Cu2WP2Cl2, Va_P× in a sheet, 28-atom supercell; PBEsol0 (remark: doubtful); electron affinity (EA): 3.49 eV
CaGe2 [P63mc], (11-20) surface, 8.0 Å film; DFT-PBE (remark: doubtful: it includes the strain energy of another functional's geometry); surface energy γ: 0.79 J/m^2
potassium fluorogermanate [P-3], Va_F×, 27-atom host supercell, chemical potentials taken from the elemental phases; DFT-r2SCAN; formation energy E_f: 5.31 eV
spinel zinc chromite, Va_Cr×, 28-atom supercell; DFT-PBE (remark: not the ground state); net magnetic moment of the simulation cell (spin only): 18 μB; maximum local spin moment: 3.015 μB
bismuth monotelluride [P-3m1], In_Bi (site 1 of 3), 1 in every 18 substituted; PBE+D3(BJ); length of lattice vector a: 4.397 angstrom; c: 23.89 angstrom; average nearest-neighbor distance at the 6-coordinate dopant site: 3.069 angstrom; ΔV/V (per-atom volumes): -0.662 %
GaAl2 [C2/c], (001) surface, 11.5 Å film; DFT-PBEsol; electron work function: 4.18 eV
hexagonal chromium disilicide; DFT-r2SCAN; length of lattice vector a: 4.366 angstrom; c: 6.316 angstrom; mass density: 5.167 g/cc; mean nearest-neighbour distance: 2.453 angstrom; min. internuclear distance: 2.452 angstrom [lab value: a = 4.428, c = 6.369 Å (hexagonal CrSi2 type, 300 K), density = 4910 kg/m³ (C40)]
Mg5Au(10-10) slab [R32], 7.7 Å thick layer; DFT-r2SCAN (remark: doubtful: it includes the strain energy of another functional's geometry); surface energy γ: 0.72 J/m^2
ScGaN2(11-20) slab [R-3m], 6.2 Å thick layer; DFT (LDA); mean nearest-neighbour distance: 1.971 angstrom; extent of the slab's atomic coordinates along the surface normal: 4.664 angstrom; min. internuclear distance: 1.920 angstrom
GaSc2AlO6 [R3]; DFT (LDA) (remark: doubtful: it includes the strain energy of another functional's geometry); E_f: -3.40 eV atom⁻¹
MgZnO2(010) slab [Cm], 6.6 Å thick layer; optB88-vdW; valence band maximum below the vacuum level: 5.74 eV
Sb2SSeTe, Va_S× in a sheet, 35-atom supercell; DFT-PBEsol; vertical height h between the lowest and highest atoms: 6.779 angstrom; average outward breathing displacement of the defect's nearest neighbours: -0.043 angstrom; largest host-atom relaxation distance: 0.064 angstrom